First-principles data

We ran r2SCAN+rVV10 on wurtzite GaN co-doped with Ca (8.33% of cation sites) and Si (8.33% of cation sites) ((0001) film, in-plane biaxial strain +2%, a single quasi-random Ga40Ca4Si4N48 configuration, best (lowest) unconstrained path found for reversing P in 48 f.u.) (remark: not checked against measurements) and found that its polarization switching barrier is 88.4 meV per formula unit.

When polar o-ZrO2 co-doped on the cation sublattice with Sc (6.25%) and W (3.12%) (all stresses relaxed to zero, one SQS model Zr29Sc2WO64, homogeneous (not domain-wall) switching with polar and spacer layers swapped) is calculated with DFT (PBEsol) (remark: not checked against measurements; another path to the same state is lower), the polarization switching barrier is 90.4 meV per formula unit.

When O-deficient orthorhombic Pca2_1 HfO2 with uncompensated vacancies on 3.12% of the O sites ((001)-oriented film under -2% in-plane biaxial strain, Hf32O62 cell, homogeneous switching through the tetragonal structure) is calculated with DFT (LDA) (remark: not checked against measurements), the polarization switching barrier is 73.8 meV per formula unit, the ΔE between final and initial polarization states, E_final − E_initial, with dopants kept on their original sites is 0.0 meV per formula unit and the half of the polarisation reversal 2P_s along the c-axis is 63.2 μC/cm2.

We ran HSE06 on r2SCAN+rVV10 geometries on polar o-Hf0.5Zr0.5O2 co-doped on the cation sublattice with Al (12.5%) and W (6.25%) (zero pressure, single Hf13Zr13Al4W2O64 SQS realization, uniform (no nucleation or domain walls) switching via Pbcm with through-plane O displacement past the cations) (remark: not checked against measurements) and found that its polarization switching barrier is 193.7 meV per formula unit.

We ran HSE06 on r2SCAN+rVV10 geometries on polar o-HfO2 co-doped on the cation sublattice with Y (12.5%) and Mo (6.25%) (σ = 0, Hf26Y4Mo2O64 SQS (one configuration), lowest path found for P reversal of 32 f.u., no constraint on the path) (remark: not checked against measurements; the saddle is unconfirmed; its saddle is one of uniform reversal) and found that its polarization switching barrier is 16.9 meV per formula unit.

We ran HSE06 on r2SCAN+rVV10 geometries on wurtzite AlN co-doped with Li (4.17% of cation sites) and P (4.17% of cation sites) (σ = 0, Al44Li2P2N48 SQS (one configuration), lowest path found for P reversal of 48 f.u., no constraint on the path) (remark: not checked against measurements) and found that its polarization switching barrier is 84.4 meV per formula unit.

We ran DFT (r2SCAN) on polar orthorhombic (Pca21) Hf0.5Zr0.5O2 with Sr on 6.25% of the cation sites and Ta on 12.5% of the cation sites (stress-free, one quasi-random Hf13Zr13Ta4Sr2O64 cell, uniform polarization reversal with the polar and spacer layers swapping roles) (remark: not checked against measurements; another path to the same state is lower) and found that its polarization switching barrier is 35.7 meV per formula unit.

We ran DFT (r2SCAN) on polar o-Hf0.5Zr0.5O2 co-doped on the cation sublattice with Mg (3.12%) and Ta (6.25%) (zero pressure, single Zr15Hf14Ta2MgO64 SQS realization, uniform (no nucleation or domain walls) switching via Pbcm with through-plane O displacement past the cations) (remark: not checked against measurements) and found that its polarization switching barrier is 156.9 meV per formula unit, its ΔE between final and initial polarization states, E_final − E_initial, with dopants kept on their original sites is -1.5 meV per formula unit and its half of the polarisation reversal 2P_s along the c-axis is 69.5 μC/cm2.